DFT results

revPBE predicts that ordered CaTe₀.₇₅S₀.₂₅ (Pm3̄m) (remark: doubtful: it includes the strain energy of another functional's geometry) has an energy of mixing from CaS and CaTe in the Fm-3m structure of 74.41 meV/atom.